Computed values

Calculations on O₂Rb₆Se (P31m) with HSE yield a calculated lowest direct bandgap of 2.49 eV and a calculated SOC-corrected band gap of 2.34 eV.
Calculations on Al₇Ga₁₂Zn (R3̄) with r²SCAN yield a width of the hyperbolic frequency range of 0.00 eV and an absorptive part ε2 of the interband dielectric function averaged from 800 to 2500 nm of 145.
Calculations on Ca₂GaGe (Amm2) with r²SCAN (remark: metallic, and in good metals electrons carry most of the heat) yield an electronic part of the thermal conductivity at 300 K derived from the electrical resistivity via the W–F law of 20 W/(m K), a B/G of 1.25, a speed of sound (longitudinal) of 5.19 km s⁻¹, a transverse wave speed cT of 3.23 km s⁻¹, an average speed of sound of 3.56 km s⁻¹, a TD of 361 K and a minimum lattice thermal conductivity κ_min of 0.75 W/(m K).
Calculations on PbZr(PO4)2 (C2/m) with r²SCAN yield a splitting of the top two valence bands of 0.00 eV.
Calculations on Co₂MnTe₃ (P2₁/m) with r²SCAN+rVV10 yield a mean Bader effective charge QB of Co of 0.11 e, a mean Bader effective charge QB of Mn of 0.84 e and a mean Bader effective charge QB of Te of -0.36 e.
Calculations on Yb2CoOsO6 (P-1) with r²SCAN+U yield a principal component of the electric field gradient at the cobalt site of 9.68 ×10²¹ V/m², a η of the EFG at Co of 0.37, a magnitude of e²qQ/h at the Co site of 98.3 MHz and a Co NQR frequency ν_NQR (highest line) of 20.8 MHz.
With r²SCAN+rVV10, we obtain for CaMgSb2 (Pnma) an ε″ (interband, 3 eV) of 16 and an ε″ (interband, 5 eV) of 8.4.
Calculations on CoY₂Zn₂ (C2/m) with r²SCAN yield a DOS(EF) of 0.63 per eV per atom.
With r²SCAN+rVV10, we obtain for lutetium thiophosphate (LuPS₄) (P1̄) a per-atom electron population of the occupied Lu(5d) states of 1.8, a per-atom electron population of the occupied Lu(4f) states of 14, a Lu 4f-band center vs. VBM (occupied states) of -3.98 eV, a per-atom electron population of the occupied P(3p) states of 2.8, a per-atom electron population of the occupied S(3p) states of 4.5 and a S 3p-band center vs. VBM (occupied states) of -2.33 eV.
With r²SCAN, we obtain for Cs₅Eu₂F₁₃ (C2/m) a magnetic polarization J of 0.25 T and a spin polarization at the Fermi level of 99 %.
With r²SCAN+U, we obtain for FeGa₃La₄O₁₂ (P1̄) an elastic constant C44 of 83.0 GPa, an elastic constant C55 of 83.1 GPa, an elastic constant C66 of 84.6 GPa, an elastic constant C14 of -3.2 GPa, an elastic constant C15 of -10.3 GPa and an elastic constant C16 of 26.9 GPa.
With HSE, we obtain for BaCrO₆U (C2) a size of the largest magnetic moment inside any chromium atomic sphere of 1.65 μB.